DFT results

GdZnAsO (space group P4/nmm)
functional: r2SCAN shifted to the HSE06 gap
refractive index in the long-wavelength limit: 3.00
high-frequency dielectric constant: 9.01
index of refraction n for 589 nm light: 3.36
birefringence in the long-wavelength limit: 0.161
589 nm birefringence: 0.296
E$_{onset}$ (direct absorption, α = 1/μm): 2.40 eV

tetragonal Nd$_2$ScSi$_2$ (space group P4/mbm, no. 127)
functional: r²SCAN
interband part of Im ε(ω) at a photon energy of 0.5 eV: 26
interband part of Im ε(ω) at a photon energy of 0.75 eV: 20
interband part of Im ε(ω) at a photon energy of 1 eV: 19
interband part of Im ε(ω) at a photon energy of 1.25 eV: 28
interband part of Im ε(ω) at a photon energy of 1.5 eV: 25
interband part of Im ε(ω) at a photon energy of 2 eV: 16

double perovskite Cl$_6$Cs$_2$NaTb
functional: r2SCAN+rVV10
G: 14.2 GPa
modulus of elasticity in tension: 35.7 GPa
Poisson's ratio: 0.26
ρ$_{calc}$: 3.62 g cm⁻³
bulk modulus of elasticity: 24.6 GPa
A$_U$: 0.43

monoclinic IrO$_5$SrZn (space group C2/c, no. 15)
functional: r²SCAN
Ir spin moment magnitude (with SOC): 0.96 μB

La3Ru3Zn (space group P21/m)
functional: r²SCAN
plasma frequency: 2.48 eV
root-mean-square Fermi velocity: 2.93 ×10⁵ m/s
ρλ: 26.0 ×10⁻¹⁶ Ω m²
minimum plasma frequency: 2.19 eV
ω$_p$,max: 2.90 eV
product of bulk resistivity and mean free path (ρ$_{0λ}$) along the optimal axis: 21.6 ×10⁻¹⁶ Ω m²

orthorhombic indium(III) telluride (space group Imm2, no. 44)
functional: r2SCAN+rVV10
electron band mass: 0.13 mₑ
expt.: In2Te3 (F-43m): electron mass 0.7 m_e (300 K)

orthorhombic BaGe$_2$Pd$_5$ (space group Immm, no. 71)
functional: r²SCAN
4p-projected electron count per Ge site in the occupied bands: 2.9
E$_F$-referenced center of mass of the occupied Ge 4p partial DOS: -3.80 eV

hexagonal Al$_3$Hf$_2$Ti (space group P6$_3$/mmc, no. 194)
functional: r²SCAN
μ_0M_s: 0.094 T
spin polarisation P(E$_F$): 36 %

Ca5AuSi2 (space group I4/mcm)
functional: r²SCAN
remark: metallic, and in good metals electrons carry most of the heat
bulk-to-shear modulus ratio: 1.69
longitudinal sound velocity: 4.70 km/s
transverse sound velocity: 2.70 km/s
mean sound velocity v$_m$: 3.00 km/s
Debye temperature: 297 K
minimum lattice thermal conductivity κ$_{min}$: 0.62 W/mK

orthorhombic AuBaCaZn (space group Amm2, no. 38)
functional: r²SCAN
interband part of Im ε(ω) at a photon energy of 3 eV: 5.4
interband part of Im ε(ω) at a photon energy of 5 eV: 4.2

monoclinic B$_2$H$_2$Mg$_2$O$_6$ (space group P2$_1$/c, no. 14)
functional: r²SCAN
distance to the convex hull: 0.0 meV per atom
crystal binding energy relative to isolated atoms: 5.55 eV per atom
ρ$_{calc}$: 2.76 g cm⁻³
expt.: density 2.76 g/cm³ (szaibelyite)

monoclinic In$_2$Se$_2$Te (space group C2/m, no. 12)
functional: r2SCAN+rVV10
second-order elastic constant C$_{44}$: 15.4 GPa
second-order elastic constant C$_{55}$: 7.2 GPa
second-order elastic constant C$_{66}$: 11.3 GPa
second-order elastic constant C$_{15}$: -1.3 GPa
second-order elastic constant C$_{25}$: 3.4 GPa
second-order elastic constant C$_{35}$: -4.1 GPa

monoclinic HfN$_5$Ti$_5$ (space group C2/m, no. 12)
functional: r²SCAN
interband part of Im ε(ω) at a photon energy of 0.5 eV: 78
interband part of Im ε(ω) at a photon energy of 0.75 eV: 41
interband part of Im ε(ω) at a photon energy of 1 eV: 36
interband part of Im ε(ω) at a photon energy of 1.25 eV: 39
interband part of Im ε(ω) at a photon energy of 1.5 eV: 32
interband part of Im ε(ω) at a photon energy of 2 eV: 17

rhombohedral As$_2$MgTe$_4$ (space group R$\bar{3}$m, no. 166)
functional: r2SCAN+rVV10
electron effective mass for density of states calculations: 1.2 mₑ
N$_c$ at room temperature: 3.2e+19 per cm³
energy separation to the next conduction band: 0.42 eV
effective mass of a hole (m*$_h$): 0.84 mₑ
hole DOS effective mass: 3.2 mₑ
VB effective density of states at room temperature: 1.5e+20 per cm³

orthorhombic H$_4$PdSr$_2$ (space group Pnma, no. 62)
functional: r²SCAN
4d-projected electron count per Pd site in the occupied bands: 9.6
VBM-referenced center of mass of the occupied Pd 4d partial DOS: -2.43 eV
1s-projected electron count per H site in the occupied bands: 1.5
VBM-referenced center of mass of the occupied H 1s partial DOS: -3.67 eV

monoclinic C$_4$H$_9$CdCl$_3$N$_2$O (space group P2$_1$/c, no. 14)
functional: r2SCAN+rVV10 shifted to the HSE06 gap
refractive index in the long-wavelength limit: 1.69
high-frequency dielectric constant: 2.86
index of refraction n for 589 nm light: 1.72
birefringence in the long-wavelength limit: 0.085
589 nm birefringence: 0.091
Abbe's number: 39